First-principles data

According to r²SCAN-D4//ωB97X-D3(BJ), the gas-phase dissociative electron attachment e⁻ + InH(NEt2) → In(NEt2)⁻ + H (remark: not checked against measurements) has a reaction threshold energy from thermochemistry at 0 K of 0.91 eV.
At the r²SCAN+rVV10 level, CoCp2 adsorbed on hydroxylated anatase TiO2(001), with 4.7 terminal OH per nm² (molecularly adsorbed at 0.78 per nm²) (remark: the gap nearly closes, so it's sensitive to the cell and method; the real surface's reconstruction is left out) shows a substrate deformation energy E_def,sub of 0.33 eV, an E(adsorbate in adsorbed geometry) − E(relaxed free adsorbate) of 0.17 eV, an adsorbate-slab interaction energy, excluding deformation energies of -1.74 eV and a non-local van der Waals contribution to the adsorption energy of -0.48 eV.
According to HSE06 on r²SCAN geometries, an O atom (neighbours Zn at 1.94 Å (which has 4 O), In at 2.09 Å (5 O), In at 2.24 Å (6 O), Zn at 2.27 Å (4 O); 1.68 Å from the defect) at an O vacancy (charge +2; the missing O was bonded to 1 In and 3 Zn; nearest metals Zn at 1.9 Å, In at 2.1 Å, Zn at 2.2 Å, Zn at 3.1 Å and Zn at 3.2 Å) in amorphous In-Zn-O with In:Zn = 1:1 (remark: such values missed their lab check; a learned potential made the glass) has a ¹⁷O quadrupolar coupling constant C_Q of 3.15 MHz and an electric-field-gradient (EFG) asymmetry η of 0.34.
According to LAK on r²SCAN geometries, an O atom (bonded to 4 In; 2.95 Å from the defect) at interstitial H (charge +1; as a hydroxyl; nearest metals In at 2.4 Å, In at 2.6 Å, Ga at 2.7 Å, In at 3.1 Å and In at 3.3 Å) in a-InGaZnO (In:Ga:Zn = 2:2:1) (remark: such values missed their lab check; a learned potential made the glass; includes a lasting rearrangement of the glass) has a ¹⁷O quadrupolar coupling constant C_Q of -1.91 MHz.
At the ωB97X-D3(BJ) level, gaseous RuOBr (name: bromooxoruthenium) (remark: a ground state's spin is unsure) shows a vibrational wavenumber in the harmonic approximation (mode 1 out of 3, lowest first) of 133 cm^-1, a vibrational wavenumber in the harmonic approximation (mode 2 out of 3, lowest first) of 296 cm^-1 and a vibrational wavenumber in the harmonic approximation (mode 3 out of 3, lowest first) of 1022 cm^-1.
According to optB88-vdW//rev-vdW-DF2, CH3C(C)C(CH2)CH3 on the (0001) surface of ruthenium (remark: the same calculation in rev-vdW-DF2 missed its lab check) has a reaction energy of formation from gaseous CH4 and gaseous H2 of 3.90 eV.
According to ωB97M-V/SMD//B3LYP-D4 with no outer waters, aqueous [Co(H3SiO4)2(H2O)4] (octahedral, quartet, ligand bound by 2 O, protonated at O ×6; ligand, in any protonation state: silicate) has a HOMO eigenvalue of -9.441 eV, an E_LUMO (possibly a diffuse state) of 0.449 eV, a continuum solvation energy of -226.1 kJ mol⁻¹ and a total dipole μ_tot of 14.62 D.
According to HSE06 on r²SCAN geometries, an O atom (bonded to 1 In and 3 Zn at 1.95 to 2.19 Å) in a-InGaZnO (In:Ga:Zn = 4:2:3) (pristine structure from quench run 6) (remark: such values missed their lab check; a learned potential made the glass) has a ¹⁷O quadrupolar coupling constant C_Q of -1.18 MHz.
According to binary-encounter-Bethe (BEB) theory on Hartree-Fock orbitals with an ωB97M-V threshold, gaseous InCp (name: (cyclopentadienyl)indium) (remark: not checked against measurements) has an electron-impact ionization rate constant (Maxwellian EEDF, Te = 2 eV) of 1.1e-15 m³/s, an electron-impact ionization rate constant (Maxwellian EEDF, Te = 3 eV) of 6.3e-15 m³/s, an electron-impact ionization rate constant (Maxwellian EEDF, Te = 5 eV) of 3e-14 m³/s and an electron-impact ionization rate constant (Maxwellian EEDF, Te = 10 eV) of 1.3e-13 m³/s.
At the r²SCAN on an unrelaxed geometry taken from a crystal level, gaseous Mn(C14H23)2 (C14H23 has SMILES CC(C)c1cc(C(C)C)c(C(C)C)[cH-]1) (from the crystal with space group P-1, 1 formula unit per primitive cell) shows an energy of the S = 3/2 state relative to the S = 1/2 state of 103 kJ/mol and an energy of the S = 5/2 state relative to the S = 1/2 state of 170 kJ/mol.
According to B2GP-PLYP-D3(BJ)//ωB97X-D3(BJ), the gas-phase dissociative ionization e⁻ + ZrF3(OH) → ZrF2(OH)⁺ + F + 2 e⁻ (remark: not checked against measurements) has a reaction threshold energy from thermochemistry at 0 K of 14.06 eV.
According to optB88-vdW//rev-vdW-DF2, the reaction SiHOC(CH3)(CHC(CH3)(O))* → SiOC(CH3)(CHC(CH3)(O))* + H* on Ni/Si-terminated NiSi(010) (axes b < a < c) (remark: the same calculation in rev-vdW-DF2 missed its lab check) has an activation barrier relative to the adsorbed reactant of 0.44 eV.
At the TASK on r²SCAN geometries level, heavily arsenic-doped 4H-SiC (P6_3mc) with 0.781% carbon-site substitution (3.8×10²⁰ cm⁻³) (charge-neutral periodic doping, hexagonal site bonded to 4 silicon atoms, cell fixed to the undoped r2SCAN lattice, dopant site symmetry 3m, no spin-orbit interaction) (remark: not checked against measurements; another form is close in energy, and other methods may prefer it; the mass is rough, as the band is strongly mixed) shows a Fermi-surface band velocity as a fraction of the undoped band's, corrected for folding by the dopant superlattice of 0.94.
At the DFT-r2SCAN level, a Ga atom (bonded to 5 O; 3.86 Å from the defect) at interstitial H (charge +1; as a hydroxyl; nearest metals Zn at 2.5 Å, In at 2.6 Å, Ga at 2.6 Å, In at 2.7 Å and In at 3.0 Å) in a-InGaZnO (In:Ga:Zn = 4:1:1) (remark: such values missed their lab check; a learned potential made the glass) shows a ⁷¹Ga QCC (C_Q) of 15.0 MHz and an electric-field-gradient (EFG) asymmetry η of 0.69.
According to r²SCAN ΔSCF on r²SCAN+rVV10 geometries, an F atom (in C5HF6O2, which has no bond to the surface; bonded to C; one of 6 alike) of reacted hexafluoroacetylacetone (enol) (split into C5HF6O2 (with no bond to the surface) and H (on O)) on hydroxyl-terminated α-Al2O3(0001) at a bridging OH coverage of 15.3 nm⁻² (surface coverage 0.73 nm⁻²) (remark: not checked against measurements; other products may be lower) has a F 1s core-level shift vs. C-bonded F lying 1.35 Å from its non-hydrogen neighbour in gaseous Hhfac of -1.91 eV, an initial-state part of the F 1s shift (relative to F bonded to C in gaseous Hhfac, 1.35 Å from its heavy neighbour) of -1.26 eV and a final-state (screening) part of the F 1s shift (relative to F bonded to C in gaseous Hhfac, 1.35 Å from its heavy neighbour) of -0.65 eV.
At the scalar-relativistic MP2 level, a single gas-phase pair of neutral C and Zr atoms (for the lowest-energy unrestricted determinant found) (remark: unlike r2SCAN's) shows an excess of α over β electrons at an interatomic distance of 0.5 Å of 2 and an excess of α over β electrons at an interatomic distance of 0.6 Å of 2.